First-principles data

aqueous WO₂(OH)-OWO₂OH + OH⁻ reaction (W–O cleavage, WO₃ cluster model), 2 further explicit waters, etchant at 1 mol/L, hydrolysis
functional: ωB97M-V/SMD//B3LYP-D4
remark: this method missed its lab check; the metal has fewer neighbors than in many solids, so may react far more easily than its film; the metal may hold too few waters; ωB97M-V's barriers on metals are below measured ones; forms with a further bridge, which can be much lower, were left out
gas-phase electronic part of the Gibbs energy barrier at 25 °C: -5.6 kJ/mol
continuum solvation part of the Gibbs energy barrier at 25 °C: 27.6 kJ/mol
zero-point part of the Gibbs energy barrier at 25 °C: -8.2 kJ/mol
thermal enthalpy part of the Gibbs energy barrier at 25 °C: 0.5 kJ/mol
entropic (-TΔS) part of the Gibbs energy barrier at 25 °C: -1.6 kJ/mol

cleavage of the Ge–Si bond by H₃PO₄ in water for the Ge(SiH₃)(OH)₂-SiH₃ cluster model of SiGe, 3 further explicit waters, etchant at 1 mol/L, direct path with no adduct
functional: ωB97M-V/SMD//B3LYP-D4
remark: this method missed its lab check; ωB97M-V's barriers for Ge and SiGe are far above those from measured etch rates
gas-phase electronic part of the Gibbs energy barrier at 25 °C: 18.1 kJ/mol
continuum solvation part of the Gibbs energy barrier at 25 °C: 86.9 kJ/mol
zero-point part of the Gibbs energy barrier at 25 °C: -10.0 kJ/mol
thermal enthalpy part of the Gibbs energy barrier at 25 °C: -6.9 kJ/mol
entropic (-TΔS) part of the Gibbs energy barrier at 25 °C: 70.7 kJ/mol

NH₂O⁻ attack on Si(OH)₃-OH in aqueous solution with Si–O bond cleavage, 3 further explicit waters, etchant at 1 mol/L, associative path
functional: ωB97M-V/SMD//B3LYP-D4
remark: this method missed its lab check
gas-phase electronic part of the Gibbs energy barrier at 25 °C: 50.7 kJ/mol
continuum solvation part of the Gibbs energy barrier at 25 °C: 14.9 kJ/mol
zero-point part of the Gibbs energy barrier at 25 °C: -2.6 kJ/mol
thermal enthalpy part of the Gibbs energy barrier at 25 °C: -3.5 kJ/mol
entropic (-TΔS) part of the Gibbs energy barrier at 25 °C: 10.6 kJ/mol

aqueous cleavage of the Si-O bond of Si(OPO(OH)2)(OSiH3)2-OSiH3 (a cluster model of SiO2) by H3PO4, 3 further explicit waters, etchant at 1 mol/L, associative path
functional: ωB97M-V/SMD//B3LYP-D4
remark: this method missed its lab check
gas-phase electronic part of the Gibbs energy barrier at 25 °C: 38.6 kJ/mol
continuum solvation part of the Gibbs energy barrier at 25 °C: -2.1 kJ/mol
zero-point part of the Gibbs energy barrier at 25 °C: -0.5 kJ/mol
thermal enthalpy part of the Gibbs energy barrier at 25 °C: -2.2 kJ/mol
entropic (-TΔS) part of the Gibbs energy barrier at 25 °C: 6.9 kJ/mol

the aqueous cleavage of the Si-O bond of Si(OH)3-OSiH3 (a cluster model of SiO2) by HF, 2 further explicit waters, etchant at 1 mol/L, associative path
functional: ωB97M-V/SMD//B3LYP-D4
remark: this method missed its lab check
gas-phase electronic part of the Gibbs energy barrier at 25 °C: -10.9 kJ/mol
continuum solvation part of the Gibbs energy barrier at 25 °C: 7.2 kJ/mol
zero-point part of the Gibbs energy barrier at 25 °C: 10.9 kJ/mol
thermal enthalpy part of the Gibbs energy barrier at 25 °C: -4.9 kJ/mol
entropic (-TΔS) part of the Gibbs energy barrier at 25 °C: 59.6 kJ/mol

cleavage of the Si–O bond by HF in water for the Si(OSiH₃)(OH)₂-OSiH₃ cluster model of SiO₂, 2 further explicit waters, etchant at 1 mol/L, associative path
functional: ωB97M-V/SMD//B3LYP-D4
remark: this method missed its lab check
gas-phase electronic part of the Gibbs energy barrier at 25 °C: -13.4 kJ/mol
continuum solvation part of the Gibbs energy barrier at 25 °C: 7.2 kJ/mol
zero-point part of the Gibbs energy barrier at 25 °C: 12.7 kJ/mol
thermal enthalpy part of the Gibbs energy barrier at 25 °C: -5.8 kJ/mol
entropic (-TΔS) part of the Gibbs energy barrier at 25 °C: 64.3 kJ/mol

aqueous Sn-O scission with F⁻ as the etching species (Sn(OH)₃-OSn(OH)₃ cluster for SnO₂), 2 further explicit waters, etchant at 1 mol/L, a path on which the metal first binds the new group
functional: ωB97M-V/SMD//B3LYP-D4
remark: this method missed its lab check; the metal has fewer neighbors than in many solids, so may react far more easily than its film; the metal may hold too few waters; ωB97M-V's barriers on metals are below measured ones; forms with a further bridge, which can be much lower, were left out
gas-phase electronic part of the Gibbs energy barrier at 25 °C: 40.8 kJ/mol
continuum solvation part of the Gibbs energy barrier at 25 °C: 4.7 kJ/mol
zero-point part of the Gibbs energy barrier at 25 °C: -2.1 kJ/mol
thermal enthalpy part of the Gibbs energy barrier at 25 °C: -1.3 kJ/mol
entropic (-TΔS) part of the Gibbs energy barrier at 25 °C: 2.8 kJ/mol

Ga–P hydrolysis (cluster: Ga(OH)₂(H₂O)-PH₂, model for: GaP, reagent and solvent: water), 3 further explicit waters, in pure water, hydrolysis
functional: ωB97M-V/SMD//B3LYP-D4
remark: this method missed its lab check; the metal has fewer neighbors than in many solids, so may react far more easily than its film; the metal may hold too few waters; ωB97M-V's barriers on metals are below measured ones
gas-phase electronic part of the Gibbs energy barrier at 25 °C: 115.0 kJ/mol
continuum solvation part of the Gibbs energy barrier at 25 °C: -31.9 kJ/mol
zero-point part of the Gibbs energy barrier at 25 °C: -13.5 kJ/mol
thermal enthalpy part of the Gibbs energy barrier at 25 °C: -2.2 kJ/mol
entropic (-TΔS) part of the Gibbs energy barrier at 25 °C: 4.5 kJ/mol

aqueous Ga(OH)₂(H₂O)-AsH₂ + OH⁻ reaction (Ga–As cleavage, GaAs cluster model), 4 further explicit waters, etchant at 1 mol/L, hydrolysis
functional: ωB97M-V/SMD//B3LYP-D4
remark: this method missed its lab check; rough, as its top isn't a saddle; the metal has fewer neighbors than in many solids, so may react far more easily than its film; the metal may hold too few waters; ωB97M-V's barriers on metals are below measured ones
gas-phase electronic part of the Gibbs energy barrier at 25 °C: 133.4 kJ/mol
continuum solvation part of the Gibbs energy barrier at 25 °C: -35.6 kJ/mol
zero-point part of the Gibbs energy barrier at 25 °C: -9.8 kJ/mol
thermal enthalpy part of the Gibbs energy barrier at 25 °C: 1.9 kJ/mol
entropic (-TΔS) part of the Gibbs energy barrier at 25 °C: -7.5 kJ/mol

HCl-induced Ti–N bond rupture in the oxidized titanium nitride surface model Ti(OH)₃-NH₂ under aqueous conditions, 3 further explicit waters, etchant at 1 mol/L, its parts already together, a path on which the metal first binds the new group
functional: ωB97M-V/SMD//B3LYP-D4
remark: this method missed its lab check; a lower path may exist; the metal has fewer neighbors than in many solids, so may react far more easily than its film; the metal may hold too few waters; ωB97M-V's barriers on metals are below measured ones
gas-phase electronic part of the Gibbs energy barrier at 25 °C: 90.1 kJ/mol
continuum solvation part of the Gibbs energy barrier at 25 °C: 41.2 kJ/mol
zero-point part of the Gibbs energy barrier at 25 °C: -15.2 kJ/mol
thermal enthalpy part of the Gibbs energy barrier at 25 °C: -0.7 kJ/mol
entropic (-TΔS) part of the Gibbs energy barrier at 25 °C: 0.9 kJ/mol

the aqueous cleavage of the Si-O bond of Si(OH)2(O⁻)-OSiH3 (a cluster model of SiO2 in an alkali) by water, 3 further explicit waters, in pure water, associative path
functional: ωB97M-V/SMD//B3LYP-D4
remark: this method missed its lab check
gas-phase electronic part of the Gibbs energy barrier at 25 °C: 14.1 kJ/mol
continuum solvation part of the Gibbs energy barrier at 25 °C: 33.3 kJ/mol
zero-point part of the Gibbs energy barrier at 25 °C: -1.5 kJ/mol
thermal enthalpy part of the Gibbs energy barrier at 25 °C: -3.4 kJ/mol
entropic (-TΔS) part of the Gibbs energy barrier at 25 °C: 9.5 kJ/mol

the aqueous cleavage of the Si-N bond of Si(OSiH3)3-NHSiH3 (a cluster model of silicon oxynitride) by HF with H3O⁺, 3 further explicit waters, etchant at 1 mol/L, its parts already together, associative path
functional: ωB97M-V/SMD//B3LYP-D4
remark: this method missed its lab check; ωB97M-V's Si-N barriers are far below those from measured etch rates
gas-phase electronic part of the Gibbs energy barrier at 25 °C: -108.2 kJ/mol
continuum solvation part of the Gibbs energy barrier at 25 °C: 67.1 kJ/mol
zero-point part of the Gibbs energy barrier at 25 °C: 14.9 kJ/mol
thermal enthalpy part of the Gibbs energy barrier at 25 °C: -0.7 kJ/mol
entropic (-TΔS) part of the Gibbs energy barrier at 25 °C: 61.4 kJ/mol

aqueous cleavage of the Ge-Ge bond of Ge(GeH3)(OH)2-GeH3 (a cluster model of germanium) by water (helped by F⁻), 3 further explicit waters, etchant at 1 mol/L, direct path with no adduct
functional: ωB97M-V/SMD//B3LYP-D4
remark: this method missed its lab check; ωB97M-V's barriers for Ge and SiGe are far above those from measured etch rates
gas-phase electronic part of the Gibbs energy barrier at 25 °C: -29.1 kJ/mol
continuum solvation part of the Gibbs energy barrier at 25 °C: 89.2 kJ/mol
zero-point part of the Gibbs energy barrier at 25 °C: -5.7 kJ/mol
thermal enthalpy part of the Gibbs energy barrier at 25 °C: -4.8 kJ/mol
entropic (-TΔS) part of the Gibbs energy barrier at 25 °C: 65.0 kJ/mol

oxidation of the Si-Si bond in the silicon cluster model SiH₂(OH)-SiH₃ by H₂O₂ in aqueous solution, 3 further explicit waters, etchant at 1 mol/L, multistep oxidation
functional: ωB97M-V/SMD//B3LYP-D4
remark: this method missed its lab check
gas-phase electronic part of the Gibbs energy barrier at 25 °C: -26.4 kJ/mol
continuum solvation part of the Gibbs energy barrier at 25 °C: 64.9 kJ/mol
zero-point part of the Gibbs energy barrier at 25 °C: 1.8 kJ/mol
thermal enthalpy part of the Gibbs energy barrier at 25 °C: -1.2 kJ/mol
entropic (-TΔS) part of the Gibbs energy barrier at 25 °C: 50.9 kJ/mol

aqueous-phase Si–C scission by OH⁻ in the Si(OH)₃-CH₂SiH₃ cluster model of SiC or SiCO, 2 further explicit waters, etchant at 1 mol/L, associative path
functional: ωB97M-V/SMD//B3LYP-D4
remark: this method missed its lab check
gas-phase electronic part of the Gibbs energy barrier at 25 °C: 65.9 kJ/mol
continuum solvation part of the Gibbs energy barrier at 25 °C: 32.9 kJ/mol
zero-point part of the Gibbs energy barrier at 25 °C: -4.1 kJ/mol
thermal enthalpy part of the Gibbs energy barrier at 25 °C: -1.3 kJ/mol
entropic (-TΔS) part of the Gibbs energy barrier at 25 °C: 2.3 kJ/mol

aqueous SiF₃-GeH₃ + HF₂⁻ reaction (Si–Ge cleavage, SiGe cluster model), 3 further explicit waters, etchant at 1 mol/L, associative path
functional: ωB97M-V/SMD//B3LYP-D4
remark: this method missed its lab check; ωB97M-V's barriers for Ge and SiGe are far above those from measured etch rates
gas-phase electronic part of the Gibbs energy barrier at 25 °C: 128.5 kJ/mol
continuum solvation part of the Gibbs energy barrier at 25 °C: -94.1 kJ/mol
zero-point part of the Gibbs energy barrier at 25 °C: -2.1 kJ/mol
thermal enthalpy part of the Gibbs energy barrier at 25 °C: -2.6 kJ/mol
entropic (-TΔS) part of the Gibbs energy barrier at 25 °C: 7.7 kJ/mol

the aqueous cleavage of the Ge-N bond of Ge(OH)3-NH2 (a cluster model of the oxidised surface of a nitride of Ge) by H2O2 (keeping its O-O bond), 3 further explicit waters, etchant at 1 mol/L, associative path
functional: ωB97M-V/SMD//B3LYP-D4
remark: this method missed its lab check
gas-phase electronic part of the Gibbs energy barrier at 25 °C: -38.6 kJ/mol
continuum solvation part of the Gibbs energy barrier at 25 °C: 27.9 kJ/mol
zero-point part of the Gibbs energy barrier at 25 °C: 3.9 kJ/mol
thermal enthalpy part of the Gibbs energy barrier at 25 °C: -7.0 kJ/mol
entropic (-TΔS) part of the Gibbs energy barrier at 25 °C: 65.6 kJ/mol

wet-etch step in which F⁻(aq) cleaves the B-O bond of B(OH)F-OSi(OH)₃ (model cluster for borosilicate glass), 3 further explicit waters, etchant at 1 mol/L, associative path
functional: ωB97M-V/SMD//B3LYP-D4
remark: this method missed its lab check; rough, as its top isn't a saddle
gas-phase electronic part of the Gibbs energy barrier at 25 °C: 101.4 kJ/mol
continuum solvation part of the Gibbs energy barrier at 25 °C: 11.9 kJ/mol
zero-point part of the Gibbs energy barrier at 25 °C: -10.1 kJ/mol
thermal enthalpy part of the Gibbs energy barrier at 25 °C: 2.7 kJ/mol
entropic (-TΔS) part of the Gibbs energy barrier at 25 °C: -8.1 kJ/mol

Si–N bond cleavage in SiH(NH₂)₂–NHSiH₃ (cluster model of H-rich nitride or polysilazane) by HF in aqueous solution, 3 further explicit waters, etchant at 1 mol/L, associative path
functional: ωB97M-V/SMD//B3LYP-D4
remark: this method missed its lab check; probably overstates the barrier, as another protonated group would leave first; ωB97M-V's Si-N barriers are far below those from measured etch rates
gas-phase electronic part of the Gibbs energy barrier at 25 °C: 113.7 kJ/mol
continuum solvation part of the Gibbs energy barrier at 25 °C: -39.6 kJ/mol
zero-point part of the Gibbs energy barrier at 25 °C: -5.7 kJ/mol
thermal enthalpy part of the Gibbs energy barrier at 25 °C: -0.5 kJ/mol
entropic (-TΔS) part of the Gibbs energy barrier at 25 °C: -2.2 kJ/mol

the aqueous cleavage of the Si-F bond of Si(OH)3-F by OH⁻, 3 further explicit waters, etchant at 1 mol/L, associative path
functional: ωB97M-V/SMD//B3LYP-D4
remark: this method missed its lab check
gas-phase electronic part of the Gibbs energy barrier at 25 °C: 52.9 kJ/mol
continuum solvation part of the Gibbs energy barrier at 25 °C: -8.3 kJ/mol
zero-point part of the Gibbs energy barrier at 25 °C: -3.5 kJ/mol
thermal enthalpy part of the Gibbs energy barrier at 25 °C: -4.5 kJ/mol
entropic (-TΔS) part of the Gibbs energy barrier at 25 °C: 11.3 kJ/mol

cleavage of the Si–O bond by H₂SO₄ in water for the Si(OH)₂F-OSiH₃ cluster model of SiO₂, 3 further explicit waters, etchant at 1 mol/L, its parts already together, associative path
functional: ωB97M-V/SMD//B3LYP-D4
remark: this method missed its lab check
gas-phase electronic part of the Gibbs energy barrier at 25 °C: -12.1 kJ/mol
continuum solvation part of the Gibbs energy barrier at 25 °C: 15.6 kJ/mol
zero-point part of the Gibbs energy barrier at 25 °C: 5.8 kJ/mol
thermal enthalpy part of the Gibbs energy barrier at 25 °C: -5.0 kJ/mol
entropic (-TΔS) part of the Gibbs energy barrier at 25 °C: 66.8 kJ/mol

Si-O bond-breaking reaction in wet etching of borosilicate glass (modeled as a Si(OH)₃-OB(OH)₂ cluster) by aqueous HF, 3 further explicit waters, etchant at 1 mol/L, associative path
functional: ωB97M-V/SMD//B3LYP-D4
remark: this method missed its lab check
gas-phase electronic part of the Gibbs energy barrier at 25 °C: -12.1 kJ/mol
continuum solvation part of the Gibbs energy barrier at 25 °C: 2.7 kJ/mol
zero-point part of the Gibbs energy barrier at 25 °C: 15.6 kJ/mol
thermal enthalpy part of the Gibbs energy barrier at 25 °C: -5.1 kJ/mol
entropic (-TΔS) part of the Gibbs energy barrier at 25 °C: 62.2 kJ/mol

the aqueous cleavage of the Ge-H bond of Ge(SiH3)(OH)2-H (a cluster model of SiGe) by water, 3 further explicit waters, in pure water, associative path
functional: ωB97M-V/SMD//B3LYP-D4
remark: this method missed its lab check; ωB97M-V's barriers for Ge and SiGe are far above those from measured etch rates
gas-phase electronic part of the Gibbs energy barrier at 25 °C: 81.8 kJ/mol
continuum solvation part of the Gibbs energy barrier at 25 °C: 19.8 kJ/mol
zero-point part of the Gibbs energy barrier at 25 °C: -5.8 kJ/mol
thermal enthalpy part of the Gibbs energy barrier at 25 °C: -2.9 kJ/mol
entropic (-TΔS) part of the Gibbs energy barrier at 25 °C: 48.9 kJ/mol

aqueous cleavage of the Si-H bond of Si(OSiH3)(SiH3)(OH)-H (a cluster model of silicon with oxygen) by F⁻, 3 further explicit waters, etchant at 1 mol/L, associative path
functional: ωB97M-V/SMD//B3LYP-D4
remark: this method missed its lab check
gas-phase electronic part of the Gibbs energy barrier at 25 °C: -76.1 kJ/mol
continuum solvation part of the Gibbs energy barrier at 25 °C: 84.7 kJ/mol
zero-point part of the Gibbs energy barrier at 25 °C: -2.9 kJ/mol
thermal enthalpy part of the Gibbs energy barrier at 25 °C: -5.0 kJ/mol
entropic (-TΔS) part of the Gibbs energy barrier at 25 °C: 66.4 kJ/mol

aqueous oxidation of the Si-Si bond of SiH(OSiH3)(SiH3)-SiH3 (a cluster model of silicon's native oxide) by peracetic acid, 3 further explicit waters, etchant at 1 mol/L, multistep oxidation
functional: ωB97M-V/SMD//B3LYP-D4
remark: this method missed its lab check
gas-phase electronic part of the Gibbs energy barrier at 25 °C: 72.7 kJ/mol
continuum solvation part of the Gibbs energy barrier at 25 °C: -44.5 kJ/mol
zero-point part of the Gibbs energy barrier at 25 °C: 1.7 kJ/mol
thermal enthalpy part of the Gibbs energy barrier at 25 °C: -1.2 kJ/mol
entropic (-TΔS) part of the Gibbs energy barrier at 25 °C: 59.0 kJ/mol

cleavage of the Ti–O bond by H₃PO₄ in water for the Ti(OH)₃-OTi(OH)₃ cluster model of TiO₂, 3 further explicit waters, etchant at 1 mol/L, a path on which the metal first binds the new group
functional: ωB97M-V/SMD//B3LYP-D4
remark: this method missed its lab check; rough, as its top isn't a saddle; B3LYP-D4 and ωB97M-V disagree, so the saddle may be misplaced; the metal has fewer neighbors than in many solids, so may react far more easily than its film; the metal may hold too few waters; ωB97M-V's barriers on metals are below measured ones; forms with a further bridge, which can be much lower, were left out
gas-phase electronic part of the Gibbs energy barrier at 25 °C: 42.6 kJ/mol
continuum solvation part of the Gibbs energy barrier at 25 °C: 27.3 kJ/mol
zero-point part of the Gibbs energy barrier at 25 °C: -13.5 kJ/mol
thermal enthalpy part of the Gibbs energy barrier at 25 °C: 1.5 kJ/mol
entropic (-TΔS) part of the Gibbs energy barrier at 25 °C: -6.5 kJ/mol

aqueous cleavage of the Si-O bond of Si(OH)-O at a corner of the cage Si4O6, whose other corners bear H (a cluster model of SiO2) by HF2⁻, 3 further explicit waters, etchant at 1 mol/L, associative path
functional: ωB97M-V/SMD//B3LYP-D4
remark: this method missed its lab check
gas-phase electronic part of the Gibbs energy barrier at 25 °C: -103.5 kJ/mol
continuum solvation part of the Gibbs energy barrier at 25 °C: 67.9 kJ/mol
zero-point part of the Gibbs energy barrier at 25 °C: 11.4 kJ/mol
thermal enthalpy part of the Gibbs energy barrier at 25 °C: 1.1 kJ/mol
entropic (-TΔS) part of the Gibbs energy barrier at 25 °C: 52.0 kJ/mol